When monoclinic Gd2Mo4O15 [#14] (gap: own, wavelength: 589, thickness: 30) is calculated with r2SCAN+U with independent particles and r2SCAN+U's gap, at 589 nm, the index of refraction at λ = 589 nm (if hν is below the direct bandgap) is 2.17 and the birefringence Δn at 589 nm for a photon energy below the direct gap is 0.075. When hexagonal ZrTaPt6 [#194] is calculated with DFT (r2SCAN), the mass density is 18.80 g/cm3, the formation energy with respect to competing phases is 31 meV/atom, the atomization energy per atom is 6.88 eV atom⁻¹ and the Fermi-level density of states is 0.37 per eV per atom. When Ca2CoTaO6 [P21/c] (temperature: 300) is calculated with r2SCAN+U, the lattice thermal conductivity along the most conductive direction at room temperature (BTE, r2SCAN+U) is 8.02 W/m·K, the average κ_L at room temperature without isotope scattering (r2SCAN+U, phonon BTE) is 7.59 W/m·K, the four-phonon contribution to the total scattering rate of heat-carrying phonons at room temperature (BTE, r2SCAN+U) is 5.6 %, the MFP above which phonons contribute half of κ_L at room temperature from the Boltzmann transport equation with r²SCAN+U is 60.3 nm, the lattice thermal conductivity along the a axis at room temperature from the Boltzmann transport equation with r2SCAN+U is 7.59 W/m·K and the b-axis κ_L at room temperature from the phonon BTE with r2SCAN+U is 7.34 W/m·K. When In2Te2Se [Cc] is calculated with G0W0 with the Wannier-Mott model (from r2SCAN) (remark: with the binding by the Wannier-Mott model), the calculated optical gap E_opt from G_0W_0 plus the Bethe-Salpeter equation is 1.89 eV and the lowest G₀W₀-BSE excitation energy at Q = 0 is 1.89 eV. We ran DFT (r2SCAN) on hexagonal La7Pt3 [#186] and found that its V/N is 30.7 Å³/atom. When rodolicoite (ferric orthophosphate) is calculated with hybrid DFT (HSE06), the calculated band gap is 4.22 eV. We ran DFT (r2SCAN) on tetragonal Nb5N4 [#87] and found that its K_0 is 303 GPa. We ran DFT (r2SCAN) on the (01-18) surface of BaZr4S8 [R-3m] and found that its surface formation energy is 0.42 J/m². When monoclinic BaGa2O(PO4)2 [#5] is calculated with r2SCAN+U, the magnetization M is 0.00 μB per atom. When a (1 0 -2)-oriented surface of monoclinic Nb2V3Si4 [#14] is calculated with DFT (r2SCAN), the surface formation energy is 2.31 J/m². When tetragonal ScMn2Al5 [#139] is calculated with DFT (r2SCAN), the K_0 is 85 GPa. When a (1 0 0)-oriented surface of orthorhombic La2ZnO4 [#64] is calculated with DFT (r2SCAN) (remark: may be polar), the surface formation energy is 1.98 J/m². When orthorhombic RbLiCeO3 [#63] is calculated with TASK, the calculated band gap is 2.77 eV. We ran DFT (r2SCAN) on triclinic calcium pyrovanadate [#2] (remark: without LO-TO splitting) and found that its ω_max(Γ) is 963 cm-1. When Pd3Pb2Te2 [Pmmn] is calculated with DFT (r2SCAN), the mass density is 9.58 g/cm3, the atomization energy per atom is 3.62 eV atom⁻¹ and the Fermi-level density of states is 0.227 per eV per atom. Experiment gives Pd3Pb2Te2 (Pmmn) a density of 10.18 g/cm³ (pašavaite, calculated from X-ray cell). When monoclinic Y6Ir2O [#12] is calculated with DFT (r2SCAN), the magnetization M is 0.00 μB per atom. When tetragonal Ta2NbAu2 [#139] is calculated with DFT (r2SCAN), the mass density is 16.03 g/cm3, the formation energy with respect to competing phases is -1 meV/atom, the atomization energy per atom is 6.02 eV atom⁻¹ and the Fermi-level density of states is 0.63 per eV per atom. We ran DFT (r2SCAN) on Li2Cd5O5 [C2/m] and found that its formation enthalpy is -1.29 eV atom⁻¹. When a (2 0 1)-oriented surface of orthorhombic Au8GeS6 [#33] is calculated with DFT (r2SCAN), the surface formation energy is 0.32 J/m². When orthorhombic Cu3AsSe2S2 [#31] is calculated with hybrid DFT (HSE06), the calculated band gap is 0.42 eV. We ran DFT (r2SCAN) on HoNiSn [Pnma] (remark: 4f moments left out) and found that its magnetization M is 0.00 μB per atom. We ran hybrid DFT (HSE06) on orthorhombic Y2TiO5 [#62] and found that its calculated band gap is 5.19 eV. We ran G0W0 from r2SCAN on tetragonal Sr4In2N [#141] and found that its G0W0 electron lifetime at 2 eV is 6.5 fs, its G₀W₀ IMFP for 2 eV electrons is 1.9 nm, its G₀W₀ IMFP for 5 eV electrons is 0.4 nm, its G0W0 hole lifetime at 2 eV is 3.8 fs and its hole IMFP at 2 eV (G0W0) is 1.1 nm. We ran DFT (r2SCAN) on cubic spinel zinc aluminum sulfide and found that its ε_∞ (r2SCAN) is 5.80. We ran r2SCAN+rVV10 on a (01-15)-oriented surface of rhombohedral CdInSbTe [#160] (remark: may be polar) and found that its surface formation energy is 0.60 J/m². When Li3Sr3Ni4N4 [Immm] is calculated with DFT (LDA), the K_0 is 85 GPa. We ran DFT (r2SCAN) on tetragonal ordered AgIn0.5Ga0.5Se2 [#82] and found that its mass density is 5.62 g/cm3, its formation energy with respect to competing phases is 1 meV/atom and its atomization energy per atom is 3.17 eV atom⁻¹. When TaRh4Ga3 [I4/mmm] is calculated with DFT (r2SCAN), the spin polarization of the current (negative for minority spin) is 0.00 %, the smallest principal value of the plasma frequency tensor is 1.61 eV, the largest principal plasma frequency is 4.97 eV, the ρλ figure of merit is 11.6 10⁻¹⁶ Ω m², the product of bulk resistivity and mean free path along the most favourable axis is 8.1 10⁻¹⁶ Ω m² and the worst-axis ρλ product is 72.9 10⁻¹⁶ Ω m². When NdCoGa5 [P4/mmm] is calculated with DFT (r2SCAN), the K_0 is 91 GPa. When monoclinic ordered In0.25Al0.75Te [#8] is calculated with HSEsol, the calculated smallest valence-to-conduction band separation at the same k-point is 2.06 eV, the calculated E_g (with SOC) is 1.42 eV, the mass density is 4.41 g/cm3 and the formation energy with respect to competing phases is 62 meV/atom. When ilmenite-type zinc metagermanate [#148] is calculated with DFT (r2SCAN), the V/N is 9.9 Å³/atom. We ran DFT (r2SCAN) on PtBiSb [P213] and found that its K_0 is 103 GPa.